{"formula": "K16Hg5Te8", "sg": "P4/mmm", "xc": "r2SCAN meta-GGA", "magnetic moment [μB per atom]": 0.00}
{"formula": "Ga2ZrSe4", "sg": "P3m1", "case": "Nb(Zr) defect", "xc": "the study of a defect (r2SCAN+rVV10, against HSE06's band edges)", "defect's formation energy in mid-gap, under the growth that favours it [eV]": 0.63}
{"formula": "Co2PdTe6", "sg": "P-31m", "xc": "r2SCAN+rVV10", "magnetic moment [μB per atom]": 0.00}
{"formula": "SrPt5Ge2(103) surface", "sg": "Immm", "xc": "r2SCAN meta-GGA", "work function [eV]": 4.25}
{"formula": "Mn2ThU7N16", "sg": "Amm2", "case": "neutral N vacancy, N-rich", "xc": "r2SCAN meta-GGA", "formation energy [eV]": 0.54}
{"formula": "CaSnF6", "sg": "P-31c", "xc": "HSE06 hybrid DFT", "theoretical least direct gap [eV]": 7.81}
{"formula": "Ti2TaN3(10-11) surface", "sg": "P6_3/mmc", "xc": "r2SCAN meta-GGA", "surface energy [J/m²]": 2.26}
{"formula": "Sc4S4Br", "sg": "I4/m", "case": "(001) surface", "xc": "r2SCAN meta-GGA", "adsorption energy of whole H2 in r2SCAN [eV]": -0.16}